DFT results

formula & symmetry & method & heat of formation [eV/atom] \\
\hline
FeGaRh2O6 & Pc & r2SCAN+U & -1.41 \\
CuCo$_2$P$_2$N$_5$ & #36 & r2SCAN+rVV10 & -0.30 \\
monoclinic PaRh2Y2 & No. 15 & PBEsol & -0.69 \\
Cu$_2$BeSiS$_4$ & #82 & r2SCAN & -0.74 \\
quartz-type BPO4 & P3121 & r2SCAN+rVV10 & -2.50 \\
Hf$_2$B$_2$C & #166 & r2SCAN & -1.06 \\
Fe5NiB2 & Amm2 & r2SCAN & -0.14 \\
Na$_2$TaNbO$_4$ (sodium tantalum niobium oxide) & #187 & r2SCAN & -2.44 \\
CuSiPS & #160 & r2SCAN+rVV10 & -0.42 \\
Tl$_2$InGaTe$_4$ (thallium indium gallium telluride) & #15 & r2SCAN+rVV10 & -0.41 \\
Pb$_2$MnTiO$_6$ (lead manganese titanium oxide) & #107 & r2SCAN+U & -2.06 \\
Mg2AlSbN4 & I-4 & r2SCAN & -0.80 \\